First-principles data

The (10-10) surface of SrBiTaO6 in P-31c (ending in Bi (out of BiTa) over half a plane of O, half a plane of O, Ta (out of BiTa) and Sr2O4, from the bulk band edges) was studied in HSE, where its conduction band minimum below the vacuum level equals 3.84 eV.
The (10-11) surface of 9R-NiCsF3 (terminated by half a plane of CsF, with Cs beneath) was studied in r2SCAN+U, where its sphere-integrated magnetic moment of the topmost nickel atoms equals 1.71 Bohr magnetons.